Within DFT-PBEsol, neutral interstitial N (N_i) in B2NP [Cm] (relative to the pure elements, supercell of 36 atoms) is found to have a formation energy E_f of 2.35 eV.
Within DFT-PBEsol, the (0 0 1) face of NbH [I4/mmm] (11.8 Å thick) is found to have a film thickness measured between the outermost atomic centers of 9.977 Å and a minimum atomic pair distance r_min of 1.863 Å.
Within PBE+D3, fcc Cu is found to have a DOS within ~0.2 eV of EF of 0.287 states/eV per atom and an avg. Fermi velocity vF of 11.31 10⁵ m/s.
InBN2 [P-4m2] was studied in DFT-PBE (remark: doubtful: it includes the strain energy of another functional's geometry), where its energy relative to the composition-weighted average of BN and InN in their F-43m forms equals 614.8 meV/atom.